Simulation summary

[DFT-r2SCAN] rhombohedral Cl6INa (R-3, No. 148): compression modulus = 13 GPa
[MACE-MPA-0 (machine-learned potential)] rhombohedral Mg3SnTe4 (R-3m, No. 166): compression modulus = 40 GPa
[PET-OMat-S+D3(BJ) (machine-learned potential)] tetragonal As2Mg (I4_122, No. 98): compression modulus = 40 GPa
[PET-OMat-S (machine-learned potential)] tetragonal TiZnZr4 (P4/mmm, No. 123): compression modulus = 89 GPa
[Stillinger-Weber (force field)] trigonal ordered CdS0.8Te0.2 (P3m1, No. 156): compression modulus = 58 GPa
[DFT (LDA)] cubic CoCs2H6K (Fm-3m, No. 225): compression modulus = 29 GPa
[DFT-PBEsol] Sc5In3N8 (Pmmm): compression modulus = 199 GPa
[PET-MAD-S 1.6 (machine-learned potential)] hexagonal CaPt2Zn3 (P6/mmm, No. 191): compression modulus = 106 GPa
[DFT-PBEsol] CdLaCuGa2 (I-4m2): compression modulus = 84 GPa
[DFT-PBEsol] tetragonal CN2Nb2Ti (I4/mmm, No. 139): compression modulus = 295 GPa
[DFT-PBEsol] monoclinic Cd3Mg2O6Zn (C2, No. 5): compression modulus = 91 GPa
[MACE-MPA-0 (machine-learned potential)] trigonal NiO6SeSr (P312, No. 149): compression modulus = 103 GPa
[DFT-PBEsol] CoFePt2 (I-4m2) (remark: not the ground state): compression modulus = 253 GPa
[DFT-PBEsol] LaCd (Cmcm): compression modulus = 39 GPa
[PET-OMAD-S (machine-learned potential)] trigonal Ga2ScYZn2 (P-3m1, No. 164): compression modulus = 81 GPa
[SevenNet-l3i5 (machine-learned potential)] K2N3I (P4/mbm): compression modulus = 17 GPa